Computed values

* gaseous IrF3(NH2)⁺, triplet, cation of: amidotrifluoroiridium: ωB97X-D3(BJ) (remark: a ground state's spin is unsure) shortest Ir-F distance (center to ligand) 1.804 Å, longest Ir-F distance (center to ligand) 1.822 Å, Ir-N distance 1.900 Å, smallest F-Ir-F angle 93 degrees, largest F-Ir-F angle 175 degrees, smallest F-Ir-N angle 87 degrees